## HfW (space group Cmmm)
GGA-PBE results
bulk modulus: 182 GPa

## RuFe2Pt (space group P4/mmm), +0.8% uniaxial strain along [110]
GGA-PBEsol results
density of states within about 0.4 eV of the Fermi level: 1.026 states/eV per atom
largest spin moment on one atom: 2.542 μB
energy relative to the unstrained cell: 0.570 meV/atom
uniaxial stress, positive in tension: 2.070 GPa